First-principles data

| Crystal | Theory | Remark | Defect segregation energy with respect to bulk CuAl2 (negative = bound) [eV] |
|---|---|---|---|
| diffusion of the Al vacancy along the (112)[1-10] symmetric tilt grain boundary in θ-CuAl2 | RPBE | not checked against measurements | -1.16 |